According to DFT-r2SCAN, Mg₆CrN₅ (P6₃/mcm) has an E_f of -0.79 eV/atom.